With DFT (r2SCAN), we obtain for the point defect Al_Ag^{×} (next to 12 Ag) in Ag7Al [C2/m, no. 12] (cell size N_atoms = 32) an average displacement of first-nearest-neighbor atoms away from the defect site of -0.027 Å and a largest host-atom relaxation distance of 0.037 Å.

Calculations on a B2 RhGa(110) slab (4.2 Å slab) with PBEsol+DMFT yield a maximum PM-phase persistent d-shell moment of 0.069 μ_B, a max. d-shell μ_inst of 1.173 μ_B and a quasiparticle mass enhancement of 1.106.

With BLYP, we obtain for MgAg12Sn3 [P4/mmm] a density of states within about 0.4 eV of the Fermi energy of 0.308 states/eV per atom.

With hybrid DFT (HSE06), we obtain for the point defect Te_P (next to 3 Nb and 3 Ta) in TaNbMoP3 [P3m1, no. 156] (1-in-12 replacement) (remark: doubtful: it includes the strain energy of another functional's geometry) a substitution energy of 2.65 eV.

Calculations on a neutral Li interstitial in MgZn7O8 [C2] (32-atom cell, from the pure elements) with DFT (LDA) (remark: doubtful: it includes the strain energy of another functional's geometry) yield a defect formation energy of -0.77 eV.

Calculations on ScMn3S4 [Pm-3m, no. 221] with hybrid DFT (HSE06) (remark: not the ground state; doubtful: it includes the strain energy of another functional's geometry) yield a formation energy referenced to the Fm-3m phases of ScS and MnS of 2.673 meV/atom.

With DFT-PBEsol, we obtain for Fe2Co5 [C2/m] a net spin moment of 1.65 μB/atom.

Calculations on the point defect C_i^{×} in NaBa3Ru2O9 [P-3m1, no. 164] (cell size N_atoms = 30) with DFT (LDA) yield a density of states within about 0.4 eV of the Fermi energy of 0.502 states/eV per atom.

With vdW-DF2, we obtain for Ga2SiS [I-42d, no. 122] an incompressibility of 48 GPa.

Calculations on a VMoAs4(010) slab [Cm, no. 8] (4.9 Å slab) with hybrid DFT (HSE06) yield a work function φ of 4.45 eV.

Calculations on Si substituting for Al in Sc5In2Al [Fmmm] (1 in 4) with r2SCAN+D3(BJ)+SOC yield a density of states within about 0.4 eV of the Fermi energy of 1.086 states/eV per atom.

With WC, we obtain for Au2InSn3 [P-6m2, no. 187] a density of states within about 0.4 eV of the Fermi energy of 0.452 states/eV per atom.

Calculations on rhombohedral lead(II) zirconate [R3c, no. 161] with BEEF-vdW yield a computed band gap of 3.10 eV.

Calculations on In2Ga6AsPSb6 [Imm2, no. 44] with MS0 (remark: doubtful: it includes the strain energy of another functional's geometry) yield a formation energy referenced to the Amm2 phases of InGa3PSb3 and InGa3AsSb3 of 0.441 meV/atom.

Calculations on Hf6ZrTi2 [P6/mmm, no. 191] with DFT-PBEsol yield a mean atomic volume of 20.5 Å3/atom.

With hybrid DFT (HSE06), we obtain for the point defect V_Zn^{×} in RhPt2Zn [Cmmm, no. 65] (cell size N_atoms = 32) a density of states within about 0.4 eV of the Fermi energy of 0.589 states/eV per atom.

Calculations on the (100) surface of Co3Ni [Pmmn] (7.9 Å film) with hybrid DFT (HSE06) yield a work function φ of 4.45 eV.

Calculations on BaHfP2 [R-3m, no. 166] with DFT-PBEsol yield a density of states within about 0.4 eV of the Fermi energy of 0.224 states/eV per atom.

Calculations on lithium azide (LiN3) [R-3m, no. 166] with hybrid DFT (HSE06) yield a mean atomic volume of 11.2 Å3/atom.

Calculations on a nanosheet of TaMoS3Te [P2/m, no. 10] (1L nanosheet) with DFT (LDA) (remark: doubtful: it includes the strain energy of another functional's geometry) yield a formation energy from the elements of -0.86 eV per atom.

With DFT-PBEsol, we obtain for the point defect Na_Mg in spinel Mg2VO4 (1-in-8 replacement) a density of states within about 0.4 eV of the Fermi energy of 0.362 states/eV per atom, an electron spin polarization in an energy window around E_F of 95.92 %, a net magnetic moment of the simulation cell (spin only) of 3 μ_B and a maximum spin magnetic moment on a single atom of 0.728 μ_B.

Calculations on S substituting for N (next to 3 Mo and 3 Ru) in TiMo2RuN4 [P-3m1] (1 in 16) with hybrid DFT (HSE06) yield a density of states within about 0.4 eV of the Fermi energy of 0.363 states/eV per atom.

Calculations on a W8Ru(110) slab [I4/mmm, no. 139] (13.3 Å slab) with hybrid DFT (HSE06) yield a density of states within about 0.2 eV of the Fermi energy of 0.641 states/eV per atom.

With HSE03, we obtain for a B19 MoRh(100) slab (8.8 Å slab) a computed band gap of 0.00 eV. Measurements on bulk MoRh (phase not stated) find a band gap of 0 eV (a metal, no gap).

With HISS+SOC, we obtain for a RhSnTe(010) slab [P21/c, no. 14] (9.9 Å slab) (remark: doubtful: the k-points may have missed a band edge, or a crossing of bands) a conduction band minimum below the vacuum level of 4.86 eV.

Calculations on YCuC [P42/mmc, no. 131] with r2SCAN+SOC yield a mean atomic volume of 15.8 Å3/atom.

Calculations on the (010) surface of SrN [C2/m] (9.3 Å film) with optB88-vdW yield a density of states within about 0.2 eV of the Fermi energy of 0.494 states/eV per atom.

With hybrid DFT (HSE06), we obtain for ZnCdSn6Te8 [I4/mmm, no. 139] (remark: doubtful: it includes the strain energy of another functional's geometry) a formation energy referenced to the P4/mmm phases of CdSn3Te4 and ZnSn3Te4 of -0.489 meV/atom.

With r2SCAN+D3(BJ), we obtain for the (110) surface of Li2SiO3 [Cmc21] (4.7 Å film) a computed lowest direct bandgap of 4.515 eV.

With v2-sregTM, we obtain for the point defect Sb_Al in CsCl-type ruthenium monoaluminide (6.25% Sb doping) a density of states within about 0.4 eV of the Fermi energy of 0.711 states/eV per atom.

Calculations on the point defect V_Pt^{×} (next to 4 Pt, 4 Ta and 4 Zn) in TaPt4Zn3 [P4/mmm, no. 123] (32-atom host supercell, chemical potentials taken from the elemental phases) with optB88-vdW (remark: doubtful: it includes the strain energy of another functional's geometry) yield a defect formation energy of 2.28 eV.

With DFT (r2SCAN), we obtain for Ba4Si2Te5S3 [P1, no. 1] an average Te nearest-neighbor distance of 2.526 Å.